Computed values

| formula | space group | case | theory | remark | volume per atom [Å3/atom] |
|---|---|---|---|---|---|
| MgCd₂SSe₂ | Immm | - | PET-MAD-S 1.6 (machine-learned potential) | - | 21.3 |
| KTlO₂ | P6₃/mmc | - | DFT-LDA | - | 15.1 |
| Ag₄Sn₂Se₃STe₂ | P1 | - | r²SCAN | - | 29.1 |
| K4Au4Se2TeS | Imm2 | - | vdW-DF3-opt1 | doubtful: it relaxed to a cell whose proportions differ from the given one's by over 8% | 28.8 |
| NbWS₂Te₂ | P3m1 | - | BEEF-vdW | - | 23.9 |
| Sc₃PdAg₂ | P4/mmm | - | r2SCAN+D3(BJ)-ATM | - | 19.0 |
| Fe₃Ni₃Ga₂ | Fmmm | - | GGA-PBEsol | doubtful: it relaxed to a cell whose proportions differ from the given one's by over 8% | 11.4 |
| KNaAg₂C₄N₄ | P2/m | at 8 GPa | AM05 | - | 14.3 |
| Ca₂La₄Sn₂ON | I4/mmm | - | PET-OMat-S (machine-learned potential) | - | 25.4 |
| Mg₂PtZn | P4/mmm | - | HSE | - | 16.4 |
| Co₃RuPd₄Si₄ | I4̄2m | - | HSE | - | 13.3 |
| Al4TeSeS2Br4 | P1 | - | SCAN+rVV10 | - | 28.4 |